{"compound": "Zr₂TiSi₂(100)", "space_group": "P4/mbm, tetragonal", "system": "thickness t = 3.4 Å", "method": "GAM", "DOS within ~0.2 eV of EF [states/eV per atom]": 1.480}
{"compound": "In₃Cu₂Co₂Sb₃(112̄0)", "space_group": "P3m1, trigonal", "system": "thickness t = 4.1 Å", "method": "DFT (PBEsol)", "DOS within ~0.2 eV of EF [states/eV per atom]": 0.759}
{"compound": "LaScRhSi₂(100)", "space_group": "I4̄m2, tetragonal", "system": "thickness t = 8.3 Å", "method": "HSE06 hybrid DFT", "DOS within ~0.2 eV of EF [states/eV per atom]": 0.443}
{"compound": "CrB-type YGe(110)", "system": "thickness t = 3.9 Å", "method": "HSE06 hybrid DFT", "DOS within ~0.2 eV of EF [states/eV per atom]": 0.838}